DFT results

## ordered In0.5Al0.5N in P-6m2
GGA-PBEsol results
volume: 12.6 Å³ per atom

## Ba2AuSbS4 in Pmmm
GGA-PBE results
remark: doubtful: it relaxed to a cell whose proportions differ from the given one's by over 8%
volume: 28.7 Å³ per atom